Simulation summary

a-InGaZnO$_4$ cooled at a rate of 3 × 10¹² K/s, O atom (bonded to 1 In, 1 Ga and 2 Zn; 2.87 Å from the defect) at an O vacancy holding one H (charge +1; as H on metal; the missing O was bonded to 2 Ga and 2 Zn; nearest metals Zn at 1.6 Å, Zn at 2.2 Å, Ga at 2.3 Å, Ga at 2.6 Å and Ga at 3.5 Å) / LAK on r²SCAN geometries (remark: such values missed their lab check; a learned potential made the glass) / C_Q (e²qQ/h) of ¹⁷O: -2.80 MHz